{"formula": "Ag diffusing along the (112̄2)[11̄00] STGB of hcp Ru", "xc": "RPBE", "remark": "the same calculation in r2SCAN missed its lab check", "energy of Ag in the substitutional position above its ground-state configuration there [eV]": 0.00, "energy of the Ag–vacancy pair on the Ru lattice sites above the Ag ground-state configuration there [eV]": 1.73}
{"formula": "interfacial diffusion of Ag at the Ru(0001)/TiN(111) coincidence interface with Ti-terminated TiN", "case": "16:13 surface unit cells, twist angle 13.9°, in-plane strain in TiN of 0.3% and 0.3%", "xc": "DFT-PBEsol", "remark": "the same calculation in r2SCAN missed its lab check; an idealized interface", "energy of Ag in the substitutional position above its ground-state configuration there [eV]": 0.00, "energy of the Ag–vacancy pair on the Ru lattice sites above the Ag ground-state configuration there [eV]": 1.53}